DFT results

With DFT-LDA, we obtain for the (10-10) facet of hexagonal cesium calcium bromide (CsCaBr3) (P63/mmc, no. 194) (thickness t = 13.4 Å) (remark: doubtful: it includes the strain energy of another functional's geometry) a surface energy σ of 0.12 J/m^2.

With GGA-PBEsol, we obtain for the (100) surface of epsilon-Ag3Sn (Pmmn) (4.8 Å film) a surface energy σ of 0.79 J/m^2.

Calculations on the trigonal lithium niobate(11-20) surface (thickness t = 7.7 Å) with GGA-PBEsol yield a surface energy σ of 1.21 J/m^2.

With PBE+D3, we obtain for the tetragonal BeCdSn2P4(100) surface (I-4, no. 82) (thickness t = 5.7 Å) (remark: doubtful: it includes the strain energy of another functional's geometry) a surface energy σ of 0.91 J/m^2.

With MACE-MPA-0 (machine-learned potential), we obtain for the hexagonal vanadium disilicide(0001) surface (thickness t = 8.4 Å) a surface energy σ of 1.93 J/m^2.

Calculations on the zinc-blende indium antimonide(110) surface (F-43m, no. 216) (thickness t = 11.7 Å) with GGA-PBE yield a surface energy σ of 0.37 J/m^2.

Calculations on the orthorhombic WMo(100) surface (Cmmm, no. 65) (thickness t = 7.9 Å) with GGA-PBE yield a surface energy σ of 3.66 J/m^2.

Calculations on the orthorhombic HfTiGe2(010) surface (Amm2, no. 38) (thickness t = 7.6 Å) with vdW-DF2 (remark: doubtful: it includes the strain energy of another functional's geometry) yield a surface energy σ of 1.10 J/m^2.

Calculations on the hcp cobalt(0001) surface (thickness t = 10.1 Å) with MACE-MPA-0 (machine-learned potential) yield a surface energy σ of 2.27 J/m^2. As measured, Co (β (HCP), P63/mmc) has a mean surface energy of 2.1 J/m².

Calculations on the β-NaFeO2-type magnesium silicon nitride(010) surface (thickness t = 6.5 Å) with PET-OMAD-S (machine-learned potential) yield a surface energy σ of 2.07 J/m^2.

With GGA-PBE, we obtain for the rhombohedral La2CoNi(11-20) surface (R3m, no. 160) (thickness t = 4.0 Å) (remark: doubtful: the cell's symmetry or starting geometry may have kept it from a lower structure) a surface energy σ of 0.95 J/m^2.

Calculations on the rhombohedral Cd2STe(11-20) surface (R3m, no. 160) (thickness t = 6.7 Å) with GGA-PBEsol (remark: doubtful: it includes the strain energy of another functional's geometry) yield a surface energy σ of 0.30 J/m^2.

Calculations on the rutile molybdenum dioxide(001) surface (thickness t = 7.9 Å) with GGA-PBEsol yield a surface energy σ of 1.27 J/m^2.

With GGA-PBEsol, we obtain for the (010) surface of 2-MnP4 (P-1) (16.1 Å film) (remark: doubtful) a surface energy σ of 1.10 J/m^2.

Calculations on the (10-10) surface of Y2In (P63/mmc) (4.6 Å film) with PET-OMat-S (machine-learned potential) yield a surface energy σ of 1.04 J/m^2.

Calculations on the (11-20) surface of KSbO3 (R-3) (5.5 Å film) with PBE+D3(BJ) (remark: doubtful: it includes the strain energy of another functional's geometry) yield a surface energy σ of 0.77 J/m^2.

Calculations on the (110) facet of tetragonal hafnium disulfide (HfS2) (I-42d, no. 122) (thickness t = 5.8 Å) with r²SCAN (remark: doubtful: it includes the strain energy of another functional's geometry) yield a surface energy σ of 0.04 J/m^2.

With RPBE, we obtain for the tetragonal IrPdGe(100) surface (P4/nmm, no. 129) (thickness t = 9.6 Å) (remark: doubtful: it includes the strain energy of another functional's geometry) a surface energy σ of 1.27 J/m^2.

Calculations on the monoclinic Ti2SiTe6(010) surface (C2/m, no. 12) (thickness t = 3.6 Å) with PET-OMat-S (machine-learned potential) yield a surface energy σ of 0.17 J/m^2.

Calculations on the (001) surface of pyrite-type CdSe2 (Pa-3) (13.5 Å film) with GGA-PBE yield a surface energy σ of 0.16 J/m^2.

Calculations on the (110) surface of InGa (Pm-3m) (15.0 Å film) with GGA-PBE (remark: doubtful: it includes the strain energy of another functional's geometry) yield a surface energy σ of 0.28 J/m^2.

With rigid-ion Morse (force field), we obtain for the (100) surface of SnSiO4 (Pmn21) (5.9 Å film) a surface energy σ of 1.41 J/m^2.

Calculations on the (11-20) surface of Cd3SSeTe (P3m1) (6.6 Å film) with GGA-PBE yield a surface energy σ of 0.25 J/m^2.

With PET-OMat-S (machine-learned potential), we obtain for the B2 CaCd(110) surface (thickness t = 16.0 Å) a surface energy σ of 0.52 J/m^2.